Calculated properties

With GW (G0W0@PBE), we obtain for NaInS2 (space group R-3m) a calculated minimum vertical band gap of 3.159 eV.

With HISS, we obtain for Ru2NiAgAl6 (space group Amm2) an average DOS within approximately ±0.2 eV of the Fermi level of 0.093 states/eV per atom.

With r2SCAN meta-GGA, we obtain for In<sub>3</sub>AlNAs<sub>3</sub> (space group #156) (ε<sub>biax</sub> = +1.2% in the (0001) plane) (remark: doubtful: the k-mesh, or the interpolation on it, may be too coarse) a shortest In–X distance (X in the first shell) of 2.164 Å.

Calculations on PuNTe (space group P4/nmm) with PBEsol+SOC yield a magnetization M of 1.02 μB per atom.

With DFT-LDA, we obtain for CrGa2S4 (space group P-3m1) a calculated band gap of 0.00 eV.

With DFT (PBEsol), we obtain for La2YScO6 (space group P-6m2) (-3% uniaxial strain along [0001]) a calculated minimum vertical band gap of 1.596 eV.

Calculations on Ta<sub>3</sub>Au<sub>2</sub> (space group #139) with r2SCAN meta-GGA yield a volume of 17.6 A^3/atom.

With r2SCAN meta-GGA, we obtain for yttrium orthophosphate (YPO<sub>4</sub>) (space group #180) an electron band mass of 0.62 mₑ.